Computed values

* LaAsS (Pnma, orthorhombic), neutral antisite As on the S sublattice, 48-atom supercell, elemental reference states: DFT (PBEsol) defect formation enthalpy ΔH_f 2.93 eV
* Mg2CdZnTe4 (Pmm2, orthorhombic), neutral Te vacancy (next to 2 Cd and 2 Mg), 32-atom supercell, elemental reference states: hybrid DFT (HSE06) defect formation enthalpy ΔH_f 3.08 eV
* RbAg2FeV2O8 (P-3, trigonal), neutral interstitial Fe, 42-atom supercell, elemental reference states: vdW-DF-C09 (remark: not the ground state; doubtful: it includes the strain energy of another functional's geometry) defect formation enthalpy ΔH_f 1.41 eV
* TiSn3S7Se (R3m), neutral S vacancy (site 1 of 3), 24-atom cell, from the pure elements: hybrid DFT (HSE06) (remark: doubtful: it includes the strain energy of another functional's geometry) defect formation enthalpy ΔH_f 1.13 eV